crystal & case & method & remark & E$_{sol}$ (from h-La$_2$O$_3$, releasing m-ZrO$_2$) [eV per La] & doping-induced shift of the dopant-side vacuum level relative to the far-side vacuum level [eV] \\
\hline
m-ZrO$_2$ (-111) slab in vacuum (P21/c, 6 cation layers) & 2×1 cell, bare, 2 La_Zr + 1 V_O per 89 Å² cell, dopants in the second cation layer & r²SCAN+rVV10 & not checked against measurements & 0.881 & -0.18 \\